Simulation summary

With r2SCAN meta-GGA, we obtain for Te_P in BaIr8P4 [P-1, triclinic] (on 1 of 8 sublattice sites) an electronic density of states near the Fermi level (within about 0.4 eV) of 0.410 states/eV per atom.
Calculations on Al substituting for Ga in CaAg3Ga2 [P6/mmm] (1 in 12) with r2SCAN meta-GGA yield an electronic density of states near the Fermi level (within about 0.4 eV) of 0.370 states/eV per atom.
With r2SCAN meta-GGA, we obtain for Ga_Si (site 4 of 6) in Si2CGe [Cm, monoclinic] (16.7% Ga-doped) an electronic density of states near the Fermi level (within about 0.4 eV) of 0.124 states/eV per atom.
Calculations on a Mg2Rh3Ge2(10-11) slab [R-3m, rhombohedral] (10.9 Å thick) with DFT (PBEsol) yield a surface energy of 1.7 J m⁻².
With rev-vdW-DF2, we obtain for Ta3Nb2VC6 [C2/m, monoclinic] an electronic density of states near the Fermi level (within about 0.4 eV) of 0.405 states/eV per atom.
With PBEsol+DMFT, we obtain for a MoRu2Co(11-20) slab [P-6m2, hexagonal] (6.7 Å thick) a theoretical energy band gap of 0.0 eV.
With TPSSh, we obtain for Cr_Li (site 1 of 2) in hexagonal LiO [P63/mmc, hexagonal] (on 1 of 36 sublattice sites) a cell spin magnetic moment of 3 μB and a maximum atom-resolved spin moment of 1.981 μB.
With DFT (PBEsol), we obtain for Mg_V in V2CS [P63/mmc, hexagonal] (on 1 of 16 sublattice sites) an electronic density of states near the Fermi level (within about 0.4 eV) of 0.647 states/eV per atom.
With DFT (PBEsol), we obtain for Ga substituting for Zn in a sheet of SnZnSSe (1 in 9) (remark: doubtful: the cell isn't fully relaxed) a work function φ of 4.0 eV.
Calculations on an Y2Pd4Sn(10-11) slab [R-3m, rhombohedral] (7.7 Å thick) with PET-OMat-S (machine-learned potential) yield a surface energy of 1.1 J m⁻².
Calculations on a TiRhP(10-10) slab [P-62m, hexagonal] (21.5 Å thick) with HSE06 hybrid DFT (remark: doubtful: it includes the strain energy of another functional's geometry) yield a surface energy of 2.5 J m⁻².
Calculations on CsNa2TaSe3S [Cm, monoclinic] with r2SCAN meta-GGA yield an E_f of -1.3 eV per atom.
With SevenNet-l3i5 (machine-learned potential), we obtain for a neutral N interstitial in Y5Rh2Pd [Fmmm] (32-atom cell, from the pure elements) an E_form of -2.4 eV.
With r2SCAN meta-GGA, we obtain for As_Ni in PdNiGe [P4/nmm, tetragonal] (on 1 of 8 sublattice sites) a length of lattice vector a of 3.638 Å, a lattice constant c of 6.332 Å, an average distance from the impurity site to the 8 nearest atoms of 2.574 Å and a relative change in mean atomic volume of 3.494 %.
With HSE06 hybrid DFT, we obtain for a Cd4HgSeTe4(010) slab [Cm, monoclinic] (6.8 Å thick) an electron affinity χ of 3.7 eV.
Calculations on Sr2LaF8 [Immm] with DFT (PBEsol) yield a bulk modulus B of 70 GPa.
Calculations on Zr4ZnIn [C2/m, monoclinic] with DFT-LDA yield an electronic density of states near the Fermi level (within about 0.2 eV) of 0.911 states/eV per atom.
Calculations on Pt7ZnCu [P312, trigonal] with PET-OMAD-S (machine-learned potential) yield a volume per atom of 14 Å3/atom.
With r2SCAN+rVV10, we obtain for Mg_Si in CuSiO3 [Pmma, orthorhombic] (25% Mg-doped) (remark: not the ground state) a length of lattice vector a of 8.133 Å, a cell parameter along the b axis of 2.872 Å, a lattice constant c of 4.659 Å, an average distance from the impurity site to the 4 nearest atoms of 1.882 Å and a relative change in mean atomic volume of -2.864 %.
With r2SCAN meta-GGA, we obtain for Au5Ag4In6 [Cm] an electronic density of states near the Fermi level (within about 0.4 eV) of 0.346 states/eV per atom.
With N12, we obtain for NbCrPt6 [P4/mmm, tetragonal] an electronic density of states near the Fermi level (within about 0.4 eV) of 0.814 states/eV per atom, a degree of spin polarisation around E_F of 53.87 % and a maximum atom-resolved spin moment of 3.096 μB.
With DFT (PBEsol), we obtain for Nb_Zr^× in ZrNb2N3 [R32, rhombohedral] (48-site supercell) an electronic density of states near the Fermi level (within about 0.4 eV) of 0.324 states/eV per atom.
With SevenNet-l3i5 (machine-learned potential), we obtain for a neutral Ti vacancy in Ti3Si [Pm-3n] (32-atom cell, Si-rich) an E_form of 1.0 eV.
Calculations on O_N (next to 6 In) in In6GaN7 [R-3, rhombohedral] (7.14% O-doped) with HSE06 hybrid DFT yield a theoretical max. energy gap near E_F of 0.854 eV and a theoretical HOMO-LUMO gap of 0.000 eV.
With AM05, we obtain for the (100) surface of SrLa2Sn2 [P4/mbm] (4.5 Å film) a work function φ of 1.9 eV.
Calculations on a neutral Sn vacancy (site 3 of 4) in Ba2Ga3Sn5 [P-4m2] (30-atom cell, from the pure elements) with r2SCAN+SOC (remark: doubtful: it includes the strain energy of another functional's geometry) yield an E_form of -0.1 eV.
Calculations on Y4BiTe3 [Cmmm, orthorhombic] with r2SCAN meta-GGA yield a length of lattice vector a of 8.767 Å, a cell parameter along the b axis of 12.41 Å, a lattice constant c of 4.391 Å, a crystal density of 6.586 g/cm³, a ⟨d_NN⟩ of 3.101 Å and a mean bond length at the Te site for 6-fold coordination of 3.103 Å.
Calculations on a 2D form of Hf2SnS6 [P-31m, trigonal] (3-layer-thick film) with HSE06+D3 yield a theoretical energy band gap of 1.6 eV.
Calculations on BaLaTi2O6 [P4/mmm, tetragonal] with vdW-DF yield an electronic density of states near the Fermi level (within about 0.4 eV) of 0.281 states/eV per atom.
With PET-MAD-S 1.6 (machine-learned potential), we obtain for Ta3Ag2 [I4/mmm, tetragonal] a wavenumber of the lowest-lying optical phonon at the Brillouin zone centre (negative if imaginary) of 92.56 1/cm.
Calculations on a Nb2Ru(10-10) slab [P-3m1, trigonal] (11.7 Å thick) with MS1 yield a work function φ of 3.8 eV.
With PBEsol+D3, we obtain for SnGeSi4N8 [Pm, monoclinic] an average electron effective mass of 0.47 m_0.